transition-state theory on optB88-vdW//r2SCAN+rVV10 run on hydroxylated α-cristobalite SiO2(101) (4.9 single silanols/nm²), reaction O-H* + MoCl5 → O-MoCl4* + HCl, 1.63 nm² surface unit cell, gas-phase pressure of 10 Pa (remark: not checked against measurements) finished: Arrhenius activation energy of the gaseous product's desorption step, 250 °C = 0.40 eV, base-10 logarithm of the product desorption rate constant in s⁻¹ at 250 °C = 12.9